DFT results

methyl-functionalized amorphous SiO₂ (model of SiOCH) with 2.8 Si-CH₃/nm² and 1.4 OH/nm², reaction O-H* + Ru(EtCp)2 → O-Ru(EtCp)* + EtCpH (Ru(EtCp)2 = bis(ethylcyclopentadienyl)ruthenium) at a full inhibitor layer of butyltrihydroxysilane (bound by Si(nBu)(OH)3 → SiC4H11O3* + H*; 2.8 per nm²), 10 Pa gas pressure, 1.45 nm² cell by transition-state theory on ωB97M-V//r2SCAN+rVV10 (remark: not checked against measurements; a higher saddle may lie on the way; a lower path may exist; one patch of a glass that a learned potential made; the slab may have a lower form; with estimated vibrations) => common logarithm of the forward reaction rate coefficient (per second, from the adsorbed state) at 250 °C -24.1